crystal  space group  case  method  work function [eV]
orthorhombic Ti5Cu  Cmmm, no. 65  (100) surface, d_slab = 4.0 Å  r2SCAN meta-GGA  3.7